{"compound": "Ca3RhCu", "space_group": "P21/m", "system": "-0.8% biaxial strain in the (100) plane", "method": "r²SCAN", "remark": "doubtful", "density of states within about 0.2 eV of the Fermi level [states/eV per atom]": 0.356}
{"compound": "MnGaAl3", "space_group": "Imma", "system": "+0.75% biaxial strain in the (001) plane", "method": "PBEsol", "density of states within about 0.2 eV of the Fermi level [states/eV per atom]": 0.426, "spin polarisation near the Fermi level [%]": -1.54, "largest spin moment on one atom [μB]": 0.691, "energy relative to the unstrained cell [meV/atom]": 1.283, "mean in-plane stress, positive in tension [GPa]": 1.857}
{"compound": "Sr2Pd2Ag", "space_group": "C2/c", "method": "LDA", "density of states within about 0.2 eV of the Fermi level [states/eV per atom]": 0.313}
{"compound": "WSnTe₄", "space_group": "Cm", "method": "r2SCAN+rVV10", "density of states within about 0.2 eV of the Fermi level [states/eV per atom]": 0.530}
{"compound": "CaAu₅", "space_group": "P6/mmm", "method": "r²SCAN", "remark": "doubtful", "density of states within about 0.2 eV of the Fermi level [states/eV per atom]": 0.312}
{"compound": "Mg4ZrAg5", "space_group": "P4/mmm", "method": "vdW-DF3-opt1", "density of states within about 0.2 eV of the Fermi level [states/eV per atom]": 0.485}
{"compound": "Ru4PtGa5", "space_group": "P4/mmm", "method": "SG4", "density of states within about 0.2 eV of the Fermi level [states/eV per atom]": 0.698}
{"compound": "AuCuGaAl", "space_group": "F4̄3m", "system": "cell parameters taken from NiCuGaAl", "method": "LDA", "density of states within about 0.2 eV of the Fermi level [states/eV per atom]": 0.298, "mean Fermi velocity [10⁵ m/s]": 7.379}